Simulation summary

Ag1 Co1(110) surface in P4/nmm, tetragonal, thickness t = 3.9 Å by PBE => work function 4.41 eV
Ni3S2 in R32, (0001) surface, 7.1 Å film by RPBE => work function 5.15 eV
hcp Al(11-20) surface, thickness t = 10.0 Å by PBE => work function 4.07 eV [experiment: Al (Fm-3m): work function 4.3 eV (approximate value)]
S1 Y1, film with its surfaces parallel to the (001) planes, around 11 angstroms thick, outermost yttrium swapped out for gadolinium by PBEsol => work function 2.32 eV
trigonal Te(0001) surface in P3121, trigonal, thickness t = 7.9 Å by PBE+D3(BJ) => work function 4.48 eV [experiment: Te (A8, P3121): work function 4.73 eV (thermionic)]
Ti, film with its surfaces parallel to the (11-20) planes, around 9 angstroms thick, outermost titanium swapped out for tantalum by rSCAN => work function 3.85 eV
Al1 Cu1(100) surface in C2/m, monoclinic, thickness t = 11.3 Å by r2SCAN => work function 4.67 eV
Hf1 N1 Ti1(100) surface in Pmn21, orthorhombic, thickness t = 7.9 Å by LDA => work function 3.47 eV
Ni2 S2 Tl1(101) surface in I4/mmm, tetragonal, thickness t = 3.6 Å by r2SCAN => work function 4.71 eV
CuAu-type NaBi(110) surface, thickness t = 12.0 Å by PBEsol => work function 3.57 eV
Al4 Ba1(100) surface in I4/mmm, tetragonal, thickness t = 4.6 Å by PBE => work function 3.41 eV
C1 Nb1(110) surface in F-43m, cubic, thickness t = 6.8 Å by PBEsol => work function 3.98 eV [experiment: C1 Nb1 (Fm-3m): work function 3.8 eV]
O1 S2 Ti2(11-20) surface in P-6m2, hexagonal, thickness t = 8.4 Å by PBEsol => work function 4.48 eV
Ge2 Hf1 Si2 Ti1(100) surface in C2, monoclinic, thickness t = 8.7 Å by PBEsol => work function 4.14 eV
Ag(0001) surface in R-3m, rhombohedral, thickness t = 4.9 Å by PBE (remark: doubtful: the k-mesh, or the interpolation on it, may be too coarse) => work function 4.44 eV [experiment: Ag (Fm-3m): work function 4.26 eV (pure bulk)]
ZrTiN2 in R-3m, (10-10) surface, 5.3 Å film by PBE => work function 3.31 eV
Pd1 S3 Se3 Ta2 in Cm, monoclinic, nanosheet, number of layers: 1 by LDA (remark: doubtful) => work function 5.66 eV
Fe2 Ni1(10-10) surface in P-3m1, trigonal, thickness t = 10.5 Å by PBEsol => work function 4.30 eV
Si3 Ti1 V4(101) surface in I4/mcm, tetragonal, thickness t = 4.2 Å by PBE => work function 4.19 eV
Ga1 Sb1 Se2 Te1 in Cm, monoclinic, nanosheet, number of layers: 1 by rev-vdW-DF2 (remark: doubtful) => work function 5.29 eV
Ni2GeSi in Pmn21, (100) surface, 3.4 Å film by PBE => work function 4.61 eV
Hf2 Pd1, film with its surfaces parallel to the (100) planes, around 8 angstroms thick, outermost palladium swapped out for gold by r2SCAN+D3(BJ) => work function 3.56 eV
rock-salt TaC(110) surface, thickness t = 7.9 Å by PBEsol => work function 4.11 eV [experiment: TaC (Fm-3m): work function 3.7 eV (vacuum work function)]
Cu3Al in Pmmn, (100) surface, 8.5 Å film by PBE => work function 4.77 eV